Simulation summary

When AgF3Mg [R-3c, No. 167] is calculated with DFT (r2SCAN), the hole mass (in the ab plane) is 4.6 m_e and the hole mass (along c) is 21 m_e.

When AuBaGaSr [Amm2, No. 38] is calculated with DFT (r2SCAN), the colour CIELAB (L*) is 73, the colour CIELAB (a*) is 2, the colour CIELAB (b*) is 6 and the colour CIELAB (C*) is 6.

When Sc6Se5Si [C2/m, No. 12] is calculated with DFT (r2SCAN), the wavelength (dip in reflectance) is 630 nm and the reflectance (dip in reflectance) is 21 %.

We ran DFT (r2SCAN) on CuHfScZn [P4mm, No. 99] and found that its reflectance (450 nm) is 45 %, its reflectance (550 nm) is 48 %, its reflectance (633 nm) is 51 % and its reflectance (650 nm) is 52 %.